DFT results

Task: estimate the r2SCAN meta-GGA result for intermetallic Ta$_4$Re$_2$MoIr (Pmmm).
Answer: elastic Debye temperature θ$_D$ 360.8 K